When Zn<sub>3</sub>SiS (No. 156) is calculated with revPBE, the volume is 20 Å³/atom.
When GeSc<sub>2</sub>Te<sub>4</sub> (No. 166) is calculated with DFT-PBE, the volume is 32 Å³/atom.
We ran GFN1-xTB (tight binding) on PbGeSi<sub>4</sub>N<sub>8</sub> (No. 216) and found that its volume is 10 Å³/atom.
When Co<sub>3</sub>Ni<sub>5</sub>Ge<sub>2</sub>Si<sub>2</sub> (No. 156) is calculated with PET-OMat-S (machine-learned potential), the volume is 11 Å³/atom.
We ran PET-MAD-S 1.6 (machine-learned potential) on HZO (No. 115) (biaxial ε<sub>∥</sub> = -1.6%, (001) plane) and found that its volume is 11 Å³/atom.
When NbTi<sub>3</sub>O<sub>8</sub> (No. 21) is calculated with DFT-PBEsol, the volume is 12 Å³/atom.
We ran GFN1-xTB (tight binding) on Al<sub>3</sub>P<sub>2</sub>As (No. 156) (biaxial ε<sub>∥</sub> = +0.75%, (10-10) plane) and found that its volume is 22 Å³/atom.
We ran SevenNet-0+D3(BJ) (machine-learned potential) on AlPb2NbO6 (Pmm2) and found that its volume is 13 Å³/atom.